Calculated properties

| Formula | System | Method | Remark | Result |
|---|---|---|---|---|
| NbHI₄···AlH₂I product complex formed by gas-phase ligand exchange between NbI₅ and AlH₃ | singlet | PBE0-D3(BJ)//ωB97X-D3(BJ) | not checked against measurements | H_rel (298 K, separated reactants as zero) -189.4 kJ mol⁻¹ |
| corundum (Al₂O₃) | hafnium atom occupying an aluminum lattice site, charge +1 | DFT-r2SCAN | - | d_Hf–O (3 nearest O) 1.97 Å; spring constant along the Hf–O axis for each of the 3 nearest O atoms 16.5 eV/Å²; interatomic distance r between Hf and its 4th–6th closest O atoms 2.11 Å; Hf–O stretching force constant for the 4th to 6th nearest O atoms 6.0 eV/Å² |
| an isolated pair of neutral N and Mg atoms | lowest electronic state found, head-on collision, by centre-of-mass energy | scalar-relativistic PBE0 | not checked against measurements | minimum approach distance at an energy of 1 eV 1.562 Å; minimum approach distance at an energy of 3 eV 1.434 Å; minimum approach distance at an energy of 10 eV 1.215 Å; minimum approach distance at an energy of 30 eV 0.942 Å; minimum approach distance at an energy of 100 eV 0.658 Å; minimum approach distance at an energy of 300 eV 0.464 Å |
| Ir(111), with a quarter layer of O in fcc hollows (2×2) | C atom (bonded to 3 H and C) of intact adsorbed acetic acid, coverage 0.98 per nm² | r2SCAN ΔSCF on r2SCAN+rVV10 geometries | at best metastable, as a reacted form is lower; the hole is probably overscreened in this small cell | EB(C 1s) (EF = 0, calibrated to one experimental line) 285.43 eV |